First-principles data

Task: estimate the r²SCAN+DMFT on the frontier bands at 600 K result for TiCoLi4O6 (P2/m, No. 10) (bands: r2scan, kelvin: 600).
Answer: instantaneous local moment along one axis by DMFT on the frontier bands 1.01 μB

Q: What does r²SCAN+DMFT on the frontier bands at 600 K give for perovskite potassium cobalt fluoride (bands: r2scan, kelvin: 600)?
A: The instantaneous local moment along one axis by DMFT on the frontier bands is 2.99 μB.